Computed values

Calculations on trigonal PbZnS2O8 (P-3) (keeping the BaZnS2O8 lattice) with TASK (remark: doubtful) yield a harmonic average of the effective mass of holes over crystal directions of 2.270 mₑ.